tetragonal ScMnRuSi2 (#119) by r2SCAN meta-GGA -> mean Bader charge (Sc) 1.63 e, mean Bader charge (Mn) 0.38 e, mean Bader charge (Ru) -1.16 e, mean Bader charge (Si) -0.42 e
trigonal NbV8Mo3 (#156) by r2SCAN meta-GGA -> states at the Fermi level 0.60 per eV per atom
monoclinic Ca3Ni4Al7 (#12) by r2SCAN meta-GGA -> resistivity times mean free path along worst axis 41.9 ×10⁻¹⁶ Ω m²
Sr2YRuO6 (Fm-3m) by r2SCAN meta-GGA -> electron density of states mass 1.7 m_e, effective density of conduction states at 300 K 5.6e+19 per cm³, distance to the next conduction band of its spin 0.59 eV, hole mass 2.0 m_e, hole density of states mass 3.2 m_e, effective density of valence states at 300 K 1.4e+20 per cm³